Simulation summary

* cubic GdAu (Pm3̄m): r²SCAN average Bader volume per Gd atom 18.0 Å³, average Bader volume per Au atom 29.4 Å³
* triclinic Zr₁₃Co₂ (P1̄): r²SCAN average Bader volume per Zr atom 21.5 Å³, average Bader volume per Co atom 22.5 Å³
* RhAgIn2 (P4/mmm): r²SCAN average Bader volume per Rh atom 18.6 Å³, average Bader volume per Ag atom 19.6 Å³, average Bader volume per In atom 17.3 Å³
* hexagonal Zr₆PdAs₂ (P6̄2m): r²SCAN average Bader volume per Zr atom 17.6 Å³, average Bader volume per Pd atom 24.7 Å³, average Bader volume per As atom 25.6 Å³
* CoMnGaO4 (P4122): r2SCAN+U average Bader volume per Co atom 11.3 Å³, average Bader volume per Mn atom 7.8 Å³, average Bader volume per Ga atom 7.0 Å³, average Bader volume per O atom 12.1 Å³
* orthorhombic Ag₈GeS₆: r²SCAN average Bader volume per Ag atom 19.3 Å³, average Bader volume per Ge atom 12.4 Å³, average Bader volume per S atom 22.5 Å³
* tetragonal YAlSn₂ (P4/mmm): r²SCAN average Bader volume per Y atom 16.5 Å³, average Bader volume per Al atom 21.1 Å³, average Bader volume per Sn atom 28.6 Å³
* triclinic RbHSeO₄ (P1): r²SCAN average Bader volume per Rb atom 26.7 Å³, average Bader volume per H atom 1.3 Å³, average Bader volume per Se atom 8.8 Å³, average Bader volume per O atom 18.2 Å³
* tetragonal Pr₅Si₃ (I4/mcm): r²SCAN average Bader volume per Pr atom 25.2 Å³, average Bader volume per Si atom 30.9 Å³
* rhombohedral Na₂AgYCl₆ (R3): r2SCAN+rVV10 average Bader volume per Na atom 9.1 Å³, average Bader volume per Ag atom 20.1 Å³, average Bader volume per Y atom 14.0 Å³, average Bader volume per Cl atom 32.6 Å³
* monoclinic LaCeNiSe₄ (P2₁/m): r²SCAN average Bader volume per La atom 21.5 Å³, average Bader volume per Ce atom 20.5 Å³, average Bader volume per Ni atom 13.1 Å³, average Bader volume per Se atom 28.6 Å³
* triclinic CdIBr₂ (P1̄): r2SCAN+rVV10 average Bader volume per Cd atom 16.9 Å³, average Bader volume per I atom 48.0 Å³, average Bader volume per Br atom 35.2 Å³
* tetragonal Zr₃Te (P4₂/n): r²SCAN average Bader volume per Zr atom 20.6 Å³, average Bader volume per Te atom 29.7 Å³
* tetragonal Rh₂MnAl (P4/mmm): r²SCAN average Bader volume per Rh atom 19.3 Å³, average Bader volume per Mn atom 10.0 Å³, average Bader volume per Al atom 5.6 Å³
* BaLa2Ir (R3m): r²SCAN average Bader volume per Ba atom 53.6 Å³, average Bader volume per La atom 36.3 Å³, average Bader volume per Ir atom 37.0 Å³
* cubic TbCu₄In (F4̄3m): r²SCAN average Bader volume per Tb atom 15.8 Å³, average Bader volume per Cu atom 14.1 Å³, average Bader volume per In atom 20.2 Å³
* orthorhombic Eu₂PdZn (Pmc2₁): r²SCAN average Bader volume per Eu atom 23.9 Å³, average Bader volume per Pd atom 31.2 Å³, average Bader volume per Zn atom 26.2 Å³
* tetragonal FeRhAl₂ (P4/mmm): r²SCAN average Bader volume per Fe atom 16.9 Å³, average Bader volume per Rh atom 22.7 Å³, average Bader volume per Al atom 6.0 Å³
* Sr3Gd4O9 (R3): r²SCAN average Bader volume per Sr atom 18.4 Å³, average Bader volume per Gd atom 15.2 Å³, average Bader volume per O atom 16.9 Å³
* rhombohedral BaSn₂Sb₂ (R3̄m): r2SCAN+rVV10 average Bader volume per Ba atom 29.7 Å³, average Bader volume per Sn atom 39.4 Å³, average Bader volume per Sb atom 42.4 Å³
* hexagonal Y₃InN (P6₃/mmc): r²SCAN average Bader volume per Y atom 18.1 Å³, average Bader volume per In atom 45.3 Å³, average Bader volume per N atom 14.9 Å³
* monoclinic AgAl₅Se₈ (C2): r²SCAN average Bader volume per Ag atom 22.5 Å³, average Bader volume per Al atom 6.5 Å³, average Bader volume per Se atom 36.6 Å³
* monoclinic Hf₂Ni₂P₃ (C2/m): r²SCAN average Bader volume per Hf atom 12.8 Å³, average Bader volume per Ni atom 11.5 Å³, average Bader volume per P atom 18.2 Å³
* tetragonal Sc₄HfRu (P4/mmm): r²SCAN average Bader volume per Sc atom 15.5 Å³, average Bader volume per Hf atom 38.4 Å³, average Bader volume per Ru atom 31.3 Å³